| Compound | System | Functional | Remark | Oxygen-17 quadrupolar coupling C_Q [MHz] |
|---|---|---|---|---|
| InGaZnO4 in the amorphous state | O atom (bonded to 1 In, 1 Ga and 2 Zn; 3.95 Å from the defect) at an O vacancy holding one H (charge +1; as H on metal; the missing O was bonded to 1 In, 1 Ga and 2 Zn; nearest metals Ga at 1.9 Å, Zn at 2.3 Å, Zn at 2.4 Å, In at 2.5 Å and Zn at 3.2 Å) | HSE06 on r2SCAN geometries | such values missed their lab check; a learned potential made the glass; the sign means little, as η is near 1 | 3.29 |